formula; symmetry; system; method; result
strontium magnesium arsenide (SrMg2As2); P-3m1; temperature: 300, grain: 50; Boltzmann equation in r²SCAN+rVV10; "average κL at 300 K (BTE, r2SCAN) 8.79 W/m·K; κL (r2SCAN+vdW, 300 K, grain size 50 nm) 4.6 W/m·K"
CsZnSb2; P21/c; -; Boltzmann equation in r²SCAN; "average κL at 300 K (BTE, r2SCAN) 0.37 W/m·K; ratio of maximum to minimum directional lattice thermal conductivity at 300 K from the Boltzmann transport equation with the r2SCAN functional 1.92; 300 K lattice thermal conductivity (LTC) in the lowest-κ direction from r2SCAN Boltzmann transport calculations 0.23 W/m·K"